Calculated properties

formula; system; theory; remark; energy relative to 0.5 anatase TiO2 + 0.5 rutile SnO2 [meV per formula unit]
periodically repeated stack of (100)-oriented TiO2 and SnO2 layers on a common anatase lattice; 2 and 2 cation planes in turn, stress-free; HSE06 on r²SCAN+rVV10 geometries; not checked against measurements; 172.2